DFT results

| compound | space group | functional | wavelength of the dip in R(λ) [nm] | reflectance at the dip [%] |
|---|---|---|---|---|
| LaMgAl | P6₃mc | r2SCAN | 650 | 51 |
| NaCd₄As₃ | R3̄m | r2SCAN | 530 | 35 |
| Mg₂Pt₂In | Immm | r2SCAN | 460 | 40 |
| Ti₃PtC | Imma | r2SCAN | 520 | 43 |
| L12 Mn3Ge | Pm-3m | r2SCAN | 660 | 52 |
| Y₅SiBi₄ | I4/m | r²SCAN+rVV10 | 520 | 33 |
| In₃Sn₂Bi₂ | Immm | r²SCAN+rVV10 | 580 | 74 |
| SrPt₂Al₂ | I4/mmm | r2SCAN | 400 | 36 |
| Mg₅AgGa₄ | P4/mmm | r2SCAN | 500 | 64 |
| ScNiCuIn | F-43m | r2SCAN | 420 | 34 |
| GdTc₂P₂ | I4/mmm | r2SCAN | 740 | 41 |
| TiIr₆Zn₅ | Immm | r2SCAN | 740 | 48 |
| PdPt₃Ga₄ | R3 | r2SCAN | 630 | 48 |
| CaMgInGa | F4̄3m | r2SCAN | 420 | 42 |
| Ba₃AgAs₄ | Immm | r²SCAN+rVV10 | 530 | 27 |
| La3N2Se | P-3m1 | r2SCAN | 670 | 9 |
| CaMgZnAl | F4̄3m | r2SCAN | 460 | 55 |
| Y₃Mg₃RhGa₂ | P6̄2m | r2SCAN | 430 | 39 |
| Hf₂Pt₉Sn | P4/mmm | r2SCAN | 630 | 55 |
| InNbTe2 | P-6m2 | r²SCAN+rVV10 | 410 | 35 |
| AlCrAsO₆ | P3̄1c | r²SCAN+U | 550 | 8 |
| CuSbTeO₆ | P3̄1c | r²SCAN+U | 490 | 9 |
| Ca₃Pd₃Cu₂ | Cmcm | r2SCAN | 400 | 39 |
| SrCa₅Bi₆ | P2/m | r²SCAN+rVV10 | 430 | 30 |
| Zn₂GaAl₄ | R3̄m | r2SCAN | 680 | 85 |
| EuHg₃ | P6₃/mmc | r2SCAN | 610 | 49 |
| Ba4Nb3VO12 | Im-3m | r²SCAN+U | 540 | 4 |
| Sr₂RhCuAl₄ | Amm2 | r2SCAN | 520 | 38 |
| cubic perovskite BaNbO3 | Pm-3m | r2SCAN | 530 | 0.0 |
| ScMg2In | Amm2 | r2SCAN | 400 | 52 |
| Sc₆Pt₅Ge | P2/m | r2SCAN | 440 | 28 |
| AcPaNi₂Si₂ | P3̄m1 | r2SCAN | 430 | 42 |